## iridium substituting for a single rhodium atom 3.3 Å beneath the silicon-terminated (011) surface of RhSi in the MnP structure, indices refer to a cell with b < a < c
rev-vdW-DF2 results
perpendicular height of iridium measured from the outermost atoms of the clean surface: -3.32 Å
Ir offset from the lattice site: 0.01 Å
distance between Ir and the closest Si atom: 2.40 Å
distance between Ir and the closest Rh atom: 2.85 Å
Bader charge of the iridium atom: -1.22 e
largest shift in a host atom's position: 0.02 Å

## hydrogen interstitial defect in amorphous In-Ga-Zn oxide of metal composition In:Ga:Zn = 1:2:1, mean across sites
HSE06 + transition-state theory with r2SCAN prefactors results
remark: a learned potential made the glass; not checked against measurements; leaves out hops that are too fast for the theory, which lowers the mean
log10 of the intersite proton jump rate in Hz at 400 °C, lowest-barrier hop between O sites, charge state +1: 7.5